Simulation summary

With optB88-vdW//rev-vdW-DF2, we obtain for CHC adsorbed on Ru(10-11) (lateral cell area: 0.93 nm²) an average formation energy per adsorbate with respect to CH4 and H2 gases, 7.6 adsorbates/nm² of 2.06 eV, an average formation energy per adsorbate with respect to CH4 and H2 gases, 8.6 adsorbates/nm² of 2.42 eV and an average formation energy per adsorbate with respect to CH4 and H2 gases, 9.7 adsorbates/nm² of 2.67 eV.

Calculations on an adlayer of atomic I on Si-terminated tetragonal MoSi2(112) (1.24 nm² cell) with r2SCAN+rVV10//rev-vdW-DF2 (remark: not checked against measurements) yield an E_f per adsorbate at 0.8 nm⁻² (average, referenced to I2(g)) of -1.75 eV, an E_f per adsorbate at 1.6 nm⁻² (average, referenced to I2(g)) of -1.71 eV, an E_f per adsorbate at 3.2 nm⁻² (average, referenced to I2(g)) of -1.63 eV and an E_f per adsorbate at 4.8 nm⁻² (average, referenced to I2(g)) of -1.56 eV.